{"compound": "foordite (tin niobate)", "system": "gap: HSE06, wavelength: 589, thickness: 500", "method": "r2SCAN with independent particles and HSE06's gap, at 589 nm", "refractive index at 589 nm (for photon energies below the direct gap)": 2.60, "double refraction at 589 nm (if that is longer than the direct-gap wavelength)": 0.321}
{"compound": "calcium metagermanate wollastonite", "space_group": "P-1, No. 2", "system": "gap: HSE06, wavelength: 589, thickness: 500", "method": "r2SCAN with independent particles and HSE06's gap, at 589 nm", "refractive index at 589 nm (for photon energies below the direct gap)": 1.71, "double refraction at 589 nm (if that is longer than the direct-gap wavelength)": 0.046}